Calculated properties

With HSE, we obtain for KGe2N3 (Cmc21) a theoretical band gap Eg of 3.3 eV.
Calculations on Li2GeO3 (Cmc21) with r²SCAN yield a phonon thermal conductivity κph in the direction where it is highest, from the Boltzmann equation with r2SCAN at 300 K of 17.20 W/(m K) and a relative increase in r²SCAN κ_lat at T = 300 K on removing phonon-isotope scattering of 2.56 %.
Calculations on Pr2NiTiO6 (P2_1/c, No. 14) with r²SCAN+U yield a bulk elastic modulus of 173 GPa.
Calculations on Li6Ir2Zn (P-3m1, No. 164) with r²SCAN yield a ΔEf of 0.0 eV per atom.